DFT results

Mg4PbSi (P4/mmm, #123) / DFT-LDA / energy of mixing from Mg2Pb and Mg2Si in the Fm-3m structure: 21.54 meV/atom